{"compound": "clean (010)-oriented NiSi surface (Pnma convention, b shorter than a and c)", "system": "N atom (in C6H18N3Si; bonded to 2 C and Si; N-C 1.45 Å, N-Si 1.72 Å) of reacted SiH(NMe2)3 (split into C6H18N3Si (on Si) and H (on Ni)), surface concentration Γ = 0.89 nm⁻²", "method": "PBEsol ΔSCF on r²SCAN+rVV10 geometries", "remark": "not checked against measurements; the thin slab distorts; the surface is metastable, as it has a lower form; other products may be lower; the hole is probably overscreened in this small cell", "core-level N 1s binding-energy shift (relative to N bonded to 2 C and Si in gaseous SiH(NMe2)3, after adding the adsorbate-free surface's work function) [eV]": 0.14}
{"compound": "CuCl + SiF₂ → Cu(SiClF₂) (insertion, gas phase)", "method": "collision theory for hard spheres 5 Å across", "remark": "not checked against measurements; no saddle was found, and the real rate may be far lower; may be far slower at low pressure", "log10 of an upper bound on the rate constant in cm³ molecule⁻¹ s⁻¹ (100 °C, high-pressure limit)": -9.5, "log10 of an upper bound on the rate constant in cm³ molecule⁻¹ s⁻¹ (200 °C, high-pressure limit)": -9.4, "log10 of an upper bound on the rate constant in cm³ molecule⁻¹ s⁻¹ (300 °C, high-pressure limit)": -9.4, "log10 of an upper bound on the rate constant in cm³ molecule⁻¹ s⁻¹ (400 °C, high-pressure limit)": -9.3}